Task: estimate the r2SCAN result for fluorite-type PtSn$_{2}$ (constrained to the PtIn$_{2}$ lattice).
Answer: density of electronic states g(E) within roughly 0.2 eV on either side of the Fermi level 0.304 states/eV per atom and average Fermi velocity 9.359 10⁵ m/s

Q: What does PBE give for NaCuBr$_{2}$ (P4/mmm)?
A: The mean atomic volume is 23 Å3/atom.

Task: estimate the SevenNet-l3i5 (machine-learned potential) result for Gd$_{2}$SeP (R$\bar{3}$m) (remark: without LO-TO splitting).
Answer: highest-frequency Γ mode without LO–TO splitting 260 1/cm

Task: estimate the PBEsol result for ordered Ge$_{0.8}$Sn$_{0.2}$Se (I4/mmm).
Answer: mean atomic volume 23 Å3/atom

Task: estimate the PBE result for Ta2GeTe (Imm2) (+3% biaxial strain in the (010) plane).
Answer: density of electronic states g(E) within roughly 0.2 eV on either side of the Fermi level 0.247 states/eV per atom, average Fermi velocity 3.941 10⁵ m/s, total energy per atom referenced to zero strain 22.78 meV atom⁻¹ and ⟨σ$_{∥}$⟩ (tension positive) 6.008 GPa

Q: What does PBE+U give for Cs$_{6}$VSiF$_{14}$ (Cmmm)?
A: The mean atomic volume is 21 Å3/atom.

Task: estimate the WC result for WMoS2Se2 (P3m1).
Answer: orientationally averaged effective hole mass (harmonic average) 0.789 m_0

Task: estimate the LDA (VWN) result for TiSnS4 (P-3m1).
Answer: calculated lowest direct band-gap energy E$_{dir}$ 0.507 eV

Q: What does SevenNet-0 (machine-learned potential) give for Li8VO6 (R-3) (-1% biaxial strain in the (0001) plane)?
A: The mean atomic volume is 8 Å3/atom.

Q: What does HSE06 give for tetragonal barium peroxide (uniaxial strain ∥ [100]: +2%, transverse dimensions constant)?
A: The calculated E$_{g}$ is 3.7 eV.

Q: What does GLLB-SC give for LiBiPb2O6 (R3)?
A: The orientationally averaged effective hole mass (harmonic average) is 2.287 m_0.

Task: estimate the LDA result for VMoSe$_{3}$S (P3m1).
Answer: total magnetic moment per atom 0.1 Bohr magnetons per atom

Q: What does GFN1-xTB (tight binding) give for Ge3Sn (P-4m2)?
A: The modulus of rigidity (Hill average) is 26.93 GPa, the isotropic Young's modulus in the Voigt–Reuss–Hill (VRH) scheme is 71.48 GPa, the C$_{11}$ is 106.5 GPa, the C$_{12}$ is 45.21 GPa, the C$_{13}$ is 55.80 GPa and the C$_{33}$ is 93.51 GPa.

Task: estimate the SevenNet-l3i5 (machine-learned potential) result for PbBiO3 (Pm-3m).
Answer: polycrystalline longitudinal elastic wave velocity v$_{l}$ 4.257 km/s, shear sound speed (polycrystalline) 2.150 km/s and θ$_{D}$ from elastic constants 280.9 K

Task: estimate the TPSS result for cubic rubidium germanium bromide.
Answer: ΔH$_{f}$ -1.2 eV per atom

Task: estimate the LDA result for ordered MgS$_{0.5}$Te$_{0.5}$ (P3m1).
Answer: mean atomic volume 27 Å3/atom

Q: What does HSE06@PBE give for PbSi9 (I-4) (+3.6% shear strain between [110] and [001])?
A: The calculated E$_{g}$ is 0.8 eV.

Q: What does PBEsol give for Mn$_{6}$AgZnN$_{2}$ (P4/mmm) (uniaxially strained by +2.4% along [100])?
A: The total magnetic moment per atom is 1.1 Bohr magnetons per atom.

Task: estimate the LDA result for MoRu (P4/mmm) (constrained to the MoCu lattice).
Answer: density of electronic states g(E) within roughly 0.2 eV on either side of the Fermi level 1.129 states/eV per atom and average Fermi velocity 5.956 10⁵ m/s

Task: estimate the PBE+D3(BJ) result for Cu$_{4}$SnP$_{4}$ (P$\bar{4}$3m).
Answer: density of electronic states g(E) within roughly 0.2 eV on either side of the Fermi level 0.481 states/eV per atom

Task: estimate the PBEsol result for CsW$_{2}$S$_{6}$ (Fd$\bar{3}$m).
Answer: mean atomic volume 27 Å3/atom

Q: What does SevenNet-0 (machine-learned potential) give for Cu2CdO4 (Fd-3m)?
A: The incompressibility is 151 GPa.

Task: estimate the r2SCAN result for Cd$_{2}$Bi$_{2}$S$_{4}$IBr (Cm) ((001)-plane biaxial strain: +1.2%).
Answer: mean atomic volume 27 Å3/atom

Task: estimate the optB88-vdW result for Hf$_{2}$NbCN$_{2}$ (Imm2).
Answer: ΔH$_{f}$ -1.6 eV per atom